Mg<sub>2</sub>LaGe<sub>2</sub> (P4/mmm, tetragonal); r2SCAN; mean interband ε2 from 800 to 2500 nm 20
CsLiHgBr4 (P21/m); r2SCAN+rVV10; distance to the next valence band 0.04 eV